Simulation summary

ordered SnS0.25Te0.75 (#166), +2% [11-20] uniaxial strain by r2SCAN+SOC → E(ε) − E(0) 1.939 meV atom⁻¹, uniaxial stress (tension positive) 1.017 GPa
CsCdP (#194) by vdW-DF (remark: doubtful: the gap is so narrow that the bands may be crossed or inverted) → calculated lowest direct band-gap energy E_dir 0.124 eV
Sr2Mg3Ga (#166) by rMS-RPBEl → average volume per atom 30 Å³/atom
FeLa2TiO6 (#14) by SevenNet-l3i5 (machine-learned potential) → K_0 134 GPa